{"compound": "CuZn₂Al", "system": "film with its surfaces parallel to the (100) planes, ~9 Å thick, indexed on the ordered crystal's axes, outermost Al replaced by Au", "method": "LDA", "remark": "doubtful", "density of states within about 0.2 eV of the Fermi level [states/eV per atom]": 0.275}
{"compound": "Rb₂NaIrBr₆", "space_group": "P-3m1, #164", "system": "(10-10) slab, 12.7 Å thick film", "method": "HLE17", "electron affinity [eV]": 4.3}
{"compound": "PbSi₅Ge₆", "space_group": "P3m1, #156", "system": "neutral vacant germanium site (site 2 of 6), calculated in a cell of 36 atoms", "method": "AM05", "density of states within about 0.4 eV of the Fermi level [states/eV per atom]": 0.180}
{"compound": "Sc₄ZrAg", "space_group": "P4/mmm, #123", "method": "HSEsol", "theoretical band gap [eV]": 0.0}
{"compound": "Ag₇Al₃", "space_group": "P-1, #2", "system": "tin incorporated on the aluminum sublattice (next to 12 Ag), 1 out of 9", "method": "r2SCAN", "remark": "doubtful", "density of states within about 0.4 eV of the Fermi level [states/eV per atom]": 0.253}
{"compound": "Ni₄AgCu₄Sn₃", "space_group": "Cm, #8", "system": "bismuth incorporated on the tin sublattice (next to 2 Ag, 6 Cu and 4 Ni), 1 out of 9", "method": "HSE06", "density of states within about 0.4 eV of the Fermi level [states/eV per atom]": 0.320}
{"compound": "CoPd₂Ni₉", "space_group": "P4/mmm, #123", "system": "neutral vacant palladium site, calculated in a cell of 48 atoms", "method": "r2SCAN+rVV10", "density of states within about 0.4 eV of the Fermi level [states/eV per atom]": 1.072, "spin polarisation near the Fermi level [%]": -73.15, "net spin moment of the cell [μB]": 38.53, "largest spin moment on one atom [μB]": 2.130}
{"compound": "BaScAu", "space_group": "P4/nmm, #129", "system": "(1 0 0) slab, 9.6 Å thick film", "method": "BEEF-vdW", "density of states within about 0.2 eV of the Fermi level [states/eV per atom]": 1.514}
{"compound": "Ti6NbBi", "space_group": "Amm2", "method": "vdW-DF3-opt2", "formation energy [eV per atom]": 0.0}
{"compound": "Pd₅Cu₂Sb", "space_group": "C2/m, #12", "system": "neutral vacant antimony site, 32 atoms per supercell, pure elements as reference", "method": "PBEsol", "formation energy [eV]": 3.1}
{"compound": "orthorhombic La₂CoO₄", "space_group": "Cmce, #64", "method": "TM", "density of states within about 0.4 eV of the Fermi level [states/eV per atom]": 0.305, "spin polarisation near the Fermi level [%]": -49.29, "largest spin moment on one atom [μB]": 1.577, "expt.": "ordered moment = 2.9 μB (for Co)"}
{"compound": "NpO2F2", "space_group": "R-3m", "system": "sheet, 3 layers", "method": "HSE06+D3(BJ)", "theoretical band gap [eV]": 3.6}
{"compound": "Fr5Cl2I3", "space_group": "C2/m", "method": "HSE06", "volume [Å³ per atom]": 56}
{"compound": "TaW₃S₃Se₅", "space_group": "Pm, #6", "system": "neutral vacant tungsten site (next to 1 S and 5 Se), calculated in a cell of 24 atoms", "method": "r2SCAN+D3(BJ)", "density of states within about 0.4 eV of the Fermi level [states/eV per atom]": 0.376}
{"compound": "Sr₂MgSb₂", "space_group": "Cmc2₁, #36", "method": "HISS", "theoretical band gap [eV]": 1.6}
{"compound": "VNbW2O10", "space_group": "P4mm", "system": "neutral O vacancy (next to 1 Nb), 28-atom cell", "method": "TM", "remark": "doubtful: the moment doesn't fit the electron count, so bands are partly filled on this k-mesh", "net spin moment of the cell [μB]": 0.617, "largest spin moment on one atom [μB]": 0.801}
{"compound": "Au₅Zn₄Ge", "space_group": "P4/mmm, #123", "method": "r2SCAN", "volume [Å³ per atom]": 16}
{"compound": "LaYBiTe", "space_group": "R3m, #160", "system": "(11-20) slab, 4.5 Å thick film", "method": "HSE06", "density of states within about 0.2 eV of the Fermi level [states/eV per atom]": 0.565}
{"compound": "Ta₂WN₃", "space_group": "P31m, #157", "system": "niobium incorporated on the tantalum sublattice, 1 out of 12", "method": "PET-OMAD-S (machine-learned potential)", "substitution energy [eV]": 0.0}
{"compound": "ordered In₀.₆Al₀.₄P₀.₆Sb₀.₄", "space_group": "Cm, #8", "method": "HSE06", "theoretical widest gap near the Fermi level [eV]": 0.302, "theoretical gap between filled and empty levels [eV]": 0.302}
{"compound": "Pt₅Ni₄", "space_group": "C2/m, #12", "system": "(1 0 0) slab, 8.0 Å thick film", "method": "r2SCAN+rVV10", "density of states within about 0.2 eV of the Fermi level [states/eV per atom]": 0.806, "spin polarisation near the Fermi level [%]": -44.59, "largest spin moment on one atom [μB]": 1.138}
{"compound": "Sr2PdAuIn4", "space_group": "Amm2", "method": "rev-vdW-DF2", "theoretical band gap [eV]": 0.0}
{"compound": "CoPdGe₄", "space_group": "R-3m, #166", "method": "SCAN+rVV10", "density of states within about 0.4 eV of the Fermi level [states/eV per atom]": 0.367}
{"compound": "LiTiP₂O₇", "space_group": "P2₁, #4", "system": "germanium incorporated on the phosphorus sublattice (site 2 of 2), 1 out of 8", "method": "B3LYP", "theoretical widest gap near the Fermi level [eV]": 2.671, "theoretical gap between filled and empty levels [eV]": 0.636, "net spin moment of the cell [μB]": 3, "largest spin moment on one atom [μB]": 0.764}
{"compound": "V₄Pd₃AuNi₁₆", "space_group": "P-43m, #215", "method": "r2SCAN", "volume [Å³ per atom]": 12}
{"compound": "Nb₁₄WZn", "space_group": "P4/mmm, #123", "system": "neutral vacant niobium site (site 4 of 5), 32 atoms per supercell, pure elements as reference", "method": "PET-MAD-S 1.6 (machine-learned potential)", "formation energy [eV]": 3.1}
{"compound": "Rh₄InSe₈", "space_group": "F-43m, #216", "system": "(0 0 1) slab, 5.3 Å thick film", "method": "BEEF-vdW", "density of states within about 0.2 eV of the Fermi level [states/eV per atom]": 0.671}
{"compound": "Ca₂CuO₃", "space_group": "Immm, #71", "system": "zirconium incorporated on the calcium sublattice, 1 out of 10", "method": "r2SCAN", "density of states within about 0.4 eV of the Fermi level [states/eV per atom]": 0.213}
{"compound": "SrGe3", "space_group": "I4/mmm", "system": "Ga substituting for Ge (site 2 of 2), 1 in 24", "method": "r2SCAN", "lattice constant a [Å]": 7.722, "lattice constant c [Å]": 12.16, "change in volume per atom [%]": 0.079}
{"compound": "Y₃AsS₂", "space_group": "Immm, #71", "system": "neutral interstitial boron, calculated in a cell of 30 atoms", "method": "vdW-DF3-opt2", "density of states within about 0.4 eV of the Fermi level [states/eV per atom]": 0.366}
{"compound": "Y₄Ag", "space_group": "I4/m, #87", "system": "lead incorporated on the silver sublattice, 1 out of 5", "method": "HLE17", "density of states within about 0.4 eV of the Fermi level [states/eV per atom]": 1.453}
{"compound": "Sn2Si7C", "space_group": "R3m", "system": "(11-20) surface, 5.8 Å film", "method": "LDA", "theoretical band gap [eV]": 0.0}